First-principles data

formula & symmetry & system & functional & result \\
\hline
Zn$_{6}$MgSe$_{5}$Te$_{2}$ & R3m, no. 160 & under biaxial strain of +0.8% in the (0001) plane & PET-OMAD-S (machine-learned potential) & strain energy per atom 1.024 meV per atom; mean in-plane stress σ$_{∥}$ (positive = tensile) 0.830 GPa \\
Mo$_{2}$S$_{3}$ & P2$_{1}$/m, no. 11 & under biaxial strain of +0.75% in the (001) plane & GGA-PBEsol & strain energy per atom 0.956 meV per atom; mean in-plane stress σ$_{∥}$ (positive = tensile) 1.505 GPa \\
FeCuBr$_{2}$I$_{2}$ & P1, no. 1 & under biaxial strain of -1% in the (010) plane & PET-OMat-S (machine-learned potential) & strain energy per atom 0.396 meV per atom; mean in-plane stress σ$_{∥}$ (positive = tensile) -0.171 GPa \\
CuAu-ordered Ga2PAs & P-4m2 & -2% biaxial strain in the (001) plane & WC & strain energy per atom 7.094 meV per atom; mean in-plane stress σ$_{∥}$ (positive = tensile) -2.674 GPa \\
In2Ga3N5 & R3m & +0.5% uniaxial strain along [11-20] & GGA-PBEsol & strain energy per atom 0.243 meV per atom; axial stress under uniaxial loading (tensile positive) 1.008 GPa \\
Cr5B3 & I4/mcm & +2.25% shear strain between [001] and [100] & PET-MAD-S 1.6 (machine-learned potential) & strain energy per atom 2.844 meV per atom; tangential stress 4.511 GPa \\
MoOs3 & Pmmn & +1.5% biaxial strain in the (100) plane, other dimensions held & PET-OMAD-S (machine-learned potential) & strain energy per atom 16.42 meV per atom; mean in-plane stress σ$_{∥}$ (positive = tensile) 11.33 GPa \\
Mg2Pb3Se3S2 & Imm2 & -0.75% uniaxial strain along [100] & SevenNet-0 (machine-learned potential) & strain energy per atom 0.282 meV per atom; axial stress under uniaxial loading (tensile positive) -0.477 GPa \\